DFT results

Q: What does HSE06+D3(BJ) give for Sb substituting for As (SbAs) in AsP (P21/m) (1-in-16 replacement) (remark: doubtful: it relaxed to a cell whose proportions differ from the given one's by over 8%)?
A: The calculated energy gap between occupied and unoccupied states is 0.000 eV.

Q: What does GGA-PBEsol give for Ni3Si4 (C2/m)?
A: The V/N is 12.7 Å^3/atom.